[r2SCAN] Al1 As3 B1 Ga1 (P3m1), biaxially strained by -1.5% in the (0001) plane: ΔE vs. the undeformed cell = 5.300 meV atom⁻¹, half-trace of the in-plane stress tensor (compression negative) = -2.913 GPa
[PBEsol+D3] potassium lanthanum sulfide (KLaS2) (R-3m), +3% [1-100] uniaxial strain, lateral dimensions fixed: ΔE vs. the undeformed cell = 6.494 meV atom⁻¹, stress along the uniaxial loading direction (positive for tension) = 2.426 GPa
[LDA] magnesium zinc oxide (MgZnO2) (R3m), biaxially strained by +2% in the (0001) plane: ΔE vs. the undeformed cell = 6.810 meV atom⁻¹, half-trace of the in-plane stress tensor (compression negative) = 5.278 GPa
[EAM (force field)] TaNi2Al intermetallic (Fm-3m), biaxially strained by -0.5% in the (001) plane: ΔE vs. the undeformed cell = 0.064 meV atom⁻¹, half-trace of the in-plane stress tensor (compression negative) = -0.131 GPa
[EAM (force field)] TiAg intermetallic (Pmma), +2.4% biaxial (010) strain at constant perpendicular cell length: ΔE vs. the undeformed cell = 15.52 meV atom⁻¹, half-trace of the in-plane stress tensor (compression negative) = 5.504 GPa
[MACE-MPA-0 (machine-learned potential)] Al1 B1 Ga1 P3 (P3m1), biaxially strained by +0.75% in the (0001) plane: ΔE vs. the undeformed cell = 1.068 meV atom⁻¹, half-trace of the in-plane stress tensor (compression negative) = 1.274 GPa
[PBEsol] Pb5 S2 Se3 (I4/mmm), +3% biaxial (001) strain at constant perpendicular cell length: ΔE vs. the undeformed cell = 21.11 meV atom⁻¹, half-trace of the in-plane stress tensor (compression negative) = 3.775 GPa
[AM05] cubic CsCaBr3, -0.5% axial strain in the [001] direction: ΔE vs. the undeformed cell = 0.142 meV atom⁻¹, stress along the uniaxial loading direction (positive for tension) = -0.208 GPa
[SevenNet-0 (machine-learned potential)] strontium zinc oxide (SrZnO2) (R-3m), biaxially strained by +1.2% in the (0001) plane: ΔE vs. the undeformed cell = 1.329 meV atom⁻¹, half-trace of the in-plane stress tensor (compression negative) = 0.888 GPa
[r2SCAN] Br1 Cl1 O4 Pb2 Sb2 (Amm2), -1.6% axial strain in the [001] direction: ΔE vs. the undeformed cell = 0.658 meV atom⁻¹, stress along the uniaxial loading direction (positive for tension) = -0.676 GPa
[PET-OMat-S (machine-learned potential)] Ga3 In1 P3 Sb1 (P3m1), biaxially strained by +0.8% in the (11-20) plane: ΔE vs. the undeformed cell = 1.219 meV atom⁻¹, half-trace of the in-plane stress tensor (compression negative) = 0.978 GPa
[vdW-DF-cx] ferroelectric LiTaO3 (R3c), biaxially strained by +1.5% in the (0001) plane: ΔE vs. the undeformed cell = 3.311 meV atom⁻¹, half-trace of the in-plane stress tensor (compression negative) = 3.274 GPa
[PBEsol] Al2 As3 In2 P1 (P-4m2), biaxially strained by +1% in the (110) plane: ΔE vs. the undeformed cell = 1.397 meV atom⁻¹, half-trace of the in-plane stress tensor (compression negative) = 0.906 GPa
[PBEsol] barium lutetium oxide (Ba3Lu4O9) (R32), under +1.8% shear between [11-20] and [1-100]: ΔE vs. the undeformed cell = 0.945 meV atom⁻¹, shear component of the stress tensor = 1.059 GPa
[PBEsol] Cd3ZnSe3Te (Pm), -0.8% biaxial strain in the (010) plane: ΔE vs. the undeformed cell = 0.843 meV atom⁻¹, half-trace of the in-plane stress tensor (compression negative) = -0.598 GPa
[PBEsol] Ge1 Si1 (P-4m2), +1% axial strain in the [100] direction: ΔE vs. the undeformed cell = 0.937 meV atom⁻¹, stress along the uniaxial loading direction (positive for tension) = 1.406 GPa
[PET-MAD-S 1.6 (machine-learned potential)] barium calcium silver arsenide (BaCaAg2As2) (P-3m1), biaxially strained by -1% in the (11-20) plane: ΔE vs. the undeformed cell = 1.651 meV atom⁻¹, half-trace of the in-plane stress tensor (compression negative) = -1.062 GPa
[PBEsol] gold copper fluoride (AuCuF6) (R-3), under +4.5% shear between [0001] and [11-20]: ΔE vs. the undeformed cell = 2.257 meV atom⁻¹, shear component of the stress tensor = 1.187 GPa
[r2SCAN+D3(BJ)] B1 Nb1 O4 (F-43m), biaxially strained by -1% in the (001) plane: ΔE vs. the undeformed cell = 1.372 meV atom⁻¹, half-trace of the in-plane stress tensor (compression negative) = -1.207 GPa
[PBEsol] red ZnP2, biaxially strained by +2% in the (001) plane: ΔE vs. the undeformed cell = 6.561 meV atom⁻¹, half-trace of the in-plane stress tensor (compression negative) = 2.669 GPa
[PBEsol] yttrium aluminum oxide (YAlO3) (R-3c), biaxially strained by -1.2% in the (0001) plane: ΔE vs. the undeformed cell = 4.868 meV atom⁻¹, half-trace of the in-plane stress tensor (compression negative) = -6.216 GPa
[PBEsol] Br1 Cd1 H1 O1 (P63mc), biaxially strained by +1.5% in the (0001) plane: ΔE vs. the undeformed cell = 2.126 meV atom⁻¹, half-trace of the in-plane stress tensor (compression negative) = 1.396 GPa
[LDA] GaBNAs (P-6m2), +1% biaxial strain in the (0001) plane: ΔE vs. the undeformed cell = 5.050 meV atom⁻¹, half-trace of the in-plane stress tensor (compression negative) = 5.109 GPa
[r2SCAN+D3(BJ)-ATM] cesium sodium palladium hydride (CsNaPdH2) (I4mm), +1.5% biaxial (001) strain at constant perpendicular cell length: ΔE vs. the undeformed cell = 1.282 meV atom⁻¹, half-trace of the in-plane stress tensor (compression negative) = 0.608 GPa
[PET-OMat-S+D3(BJ) (machine-learned potential)] magnesium vanadium iodide (MgVI4) (R-3m), +3.6% [11-20] uniaxial strain, lateral dimensions fixed: ΔE vs. the undeformed cell = 6.921 meV atom⁻¹, stress along the uniaxial loading direction (positive for tension) = 1.839 GPa
[PBEsol] B2 Lu1 O6 Sc1 (R-3), -0.5% axial strain in the [0001] direction: ΔE vs. the undeformed cell = 0.108 meV atom⁻¹, stress along the uniaxial loading direction (positive for tension) = -0.656 GPa
[r2SCAN+D3(BJ)] Hf1 S3 Te1 Zr1 (Cm), biaxially strained by +1.5% in the (100) plane: ΔE vs. the undeformed cell = 4.805 meV atom⁻¹, half-trace of the in-plane stress tensor (compression negative) = 2.012 GPa
[PBEsol] C1 N4 Si2 (Aea2), +1% biaxial (001) strain at constant perpendicular cell length: ΔE vs. the undeformed cell = 3.708 meV atom⁻¹, half-trace of the in-plane stress tensor (compression negative) = 4.417 GPa
[PBEsol] alpha-AgGaO2 (R-3m), +1.5% uniaxial strain along [1-100]: ΔE vs. the undeformed cell = 1.435 meV atom⁻¹, stress along the uniaxial loading direction (positive for tension) = 2.957 GPa
[r2SCAN] lithium silver gallium telluride (LiAgGa2Te4) (I-4), +3.6% [110] uniaxial strain, lateral dimensions fixed: ΔE vs. the undeformed cell = 6.935 meV atom⁻¹, stress along the uniaxial loading direction (positive for tension) = 1.971 GPa
[PBEsol] TeO3 (R-3c), +3% uniaxial strain along [0001], other dimensions held: ΔE vs. the undeformed cell = 7.730 meV atom⁻¹, stress along the uniaxial loading direction (positive for tension) = 7.494 GPa
[r2SCAN+D3(BJ)] β-GaS, under +3.38% shear between [1-100] and [11-20]: ΔE vs. the undeformed cell = 3.486 meV atom⁻¹, shear component of the stress tensor = 1.538 GPa